Computed values

Crystal, Functional, Exposure percentage of the dominant crystal planes [%], Averaged work function [eV], Spread of work function values [meV]
RhAl (B2) evaluated at 0.35 on the Al-richness scale, "PBE (five facets)", 93.9, 4.80, 154